Simulation summary

α-cristobalite SiO2(101) with 4.9 Q3 silanols (single Si-OH) per nm², reaction O-Mo(NtBu)2(NMe2)* + NH3 → O-Mo(NtBu)2(NH2)* + HNMe2 (co-reactant's ligand exchange; following O-H* + Mo(NtBu)2(NMe2)2 → O-Mo(NtBu)2(NMe2)* + HNMe2; the grafted Mo is bonded to one O of the surface), lateral cell area of 1.63 nm² / ωB97M-V//r2SCAN+rVV10 (remark: not checked against measurements) / adsorption energy before reaction (negative if bound) -0.59 eV / reaction energy (from the separated reactants to the separated products) 0.32 eV / reaction energy (from the separated reactants to the separated products, at the best site found) 0.25 eV / reaction energy (from the separated reactants to the adsorbed products, before desorption) -0.35 eV / desorption energy of the gaseous product 0.67 eV
clean Si(001)-2×1, reaction Si3H8(g) → Si2H5* + SiH3* (dissociative adsorption; the two halves go to facing atoms of two dimer rows) at whichever two nearby dimer atoms give the lowest path (bare Si and bare Si), 2.36 nm² cell / HSE06-D3(BJ)//r2SCAN+rVV10 (remark: not checked against measurements) / adsorption energy before reaction (negative if bound) -1.05 eV / reaction energy (from the separated reactants to the product, at the best site found) -3.04 eV
clean Ge(001)-2x1, reaction Si3H8(g) → Si2H5* + SiH3* (dissociative adsorption; the two halves go to facing atoms of two dimer rows) at whichever two nearby dimer atoms give the lowest path (bare Ge and bare Ge), lateral cell area of 2.56 nm² / rev-vdW-DF2//r2SCAN+rVV10 (remark: not checked against measurements) / adsorption energy before reaction (negative if bound) -0.61 eV / reaction energy (from the separated reactants to the product) -1.32 eV / reaction energy (from the separated reactants to the product, at the best site found) -1.77 eV
Si0.5Ge0.5(100)-(2×1), with one F on each dimer atom, etch step (*Si)GeF3 + F2(g) → *SiF + GeF4(g) (F2 breaking the last Ge-Si back bond; once the site has reacted with 2 F2), at a site where one Ge atom starts bonded to F at 1.70, F at 1.74, F at 1.75, Si at 2.38 Å, 1.22 nm² cell / rev-vdW-DF2//r2SCAN+rVV10 (remark: not checked against measurements; one random arrangement of the alloy) / adsorption energy before reaction (negative if bound) -0.08 eV / reaction energy (from the separated reactants to the separated products) -6.04 eV
β-Si3N4(0001) with 6.0 NH2 and 6.0 NH per nm², etch step (*N)2(*NH)SnF + H2O(g) → (*N)2SnF(OH)···*NH2 (H2O adding across the Sn-N back bond (to *NH); Sn in place of the reacting Si atom), 1.50 nm² cell / rev-vdW-DF2//r2SCAN+rVV10 (remark: not checked against measurements) / adsorption energy before reaction (negative if bound) -0.43 eV / reaction energy (from the separated reactants to the product) -0.79 eV